compound & symmetry & system & functional & remark & energetic preference for the best step site over the best terrace site (positive for accumulation at steps) [eV] & change in step line energy upon O segregation from the terrace to the step edge [meV/Å] & base-10 logarithm of the occupation of the most favourable step site relative to the most favourable terrace site (dilute Boltzmann approximation, 25 °C) & base-10 logarithm of the occupation of the most favourable step site relative to the most favourable terrace site (dilute Boltzmann approximation, 200 °C) & base-10 logarithm of the occupation of the most favourable step site relative to the most favourable terrace site (dilute Boltzmann approximation, 400 °C) \\
\hline
titanium(III) nitride & Fm$\bar{3}$m & adsorbed atomic O on the (100) surface, unreconstructed vicinal (501) surface, steps along [010], terrace width 10.5 Å, one O atom per 8.4 Å of step length & PBEsol & the same calculation in r2SCAN+rVV10 missed its lab check & 1.48 & -176 & 25.1 & 15.8 & 11.1 \\